Task: estimate the DFT-r2SCAN result for Ca2Pt2Zn (Immm).
Answer: magnetization M 0.00 μB/atom

Task: estimate the DFT-HSE06 result for BaPb4Zr2Ti3O15 (Pm).
Answer: calculated minimum vertical gap between the valence and conduction bands 3.59 eV, bandgap calculated with spin–orbit coupling (SOC) 3.49 eV, ρ 7.41 g/cm3 and ΔE vs. competing phases 36 meV per atom